Simulation summary

AuGaSe₂ in #5, (001) slab by r²SCAN (remark: may be polar) -> surface energy 0.86 J/m2
Th₃IrO₄H₄ in #123, (103) slab by r2SCAN+rVV10 -> surface energy 1.19 J/m2
K₃Cu₂O₅ in #65, (401) slab by r2SCAN+U -> surface energy 0.27 J/m2
Nb3Zn in Pm-3n, (321) surface by r²SCAN -> surface energy 2.20 J/m2